Calculated properties

| formula | case | functional | remark | result |
|---|---|---|---|---|
| fcc Cu Σ7 (321)[-111] symmetrical tilt boundary containing C | one solute per 0.96 nm² of boundary area | DFT-r2SCAN | only its sign was checked against measurements | Rice-Wang change in the work of separation per solute atom (negative if embrittling) (solute left where the cleavage finds it) 0.13 eV; change in the work of separation per area (solute left where the cleavage finds it) 0.02 J/m² |
| Ti impurity in the Σ5 (001) twist GB of bcc Mo | one solute per 0.99 nm² of boundary area | RPBE | only its sign in r2SCAN was checked against measurements | Rice-Wang change in the work of separation per solute atom (negative if embrittling) (solute at its most stable site on either fracture surface) -0.26 eV |